Task: estimate the PBEsol ΔSCF on r2SCAN+rVV10 geometries result for a C atom (bonded to 3 H and C, and to Hf of the surface; one of 2 alike) of intact adsorbed ZnEt2 on bare, unpassivated (001) surface of the monoclinic polymorph of HfO2 (adsorbate coverage of 0.95 per nm²) (remark: its lab check passed, but had no case like this; the surface is metastable, as it has a lower form).
Answer: BE(C 1s) relative to E_vac of the surface prior to adsorption (single-line experimental calibration) 290.57 eV

Q: What does HSE give for a complex of a gallium vacancy and a titanium dopant on a gallium site (V_Ga–Ti_Ga) in β-Ga2O3 (charge +1, spin 1/2, on the Ga site with 4 O at a mean 1.84 Å and the Ga site with 4 O at a mean 1.84 Å, about C2 symmetry, nucleus: Ti with 6 O at 1.86 to 2.05 Å, part of the defect, 3.67 Å from the atom with the most spin) (remark: not checked against measurements; the ground state is unsure; may be spin-contaminated)?
A: The C_Q(⁴⁷Ti) is 18.5 MHz and the η is 0.86.